DFT (r2SCAN) predicts that a Ga atom (bonded to 4 O; 3.32 Å from the defect) at interstitial H (charge +1; as a hydroxyl; nearest metals Ga at 2.5 Å, In at 2.7 Å, In at 2.7 Å, In at 2.8 Å and Zn at 3.1 Å) in a-InGaZnO4 (low density, 5.53 g/cc) (remark: not checked against measurements; a learned potential made the glass; without the cell's charged background, about 0.2 eV higher per unit of positive charge; with the core hole its sign may differ) has an initial-state Ga 1s binding-energy shift (relative to its element's mean in the defect-free film) of -0.16 eV and an initial-state Ga 1s binding-energy shift (relative to the same atom without the defect) of -0.11 eV.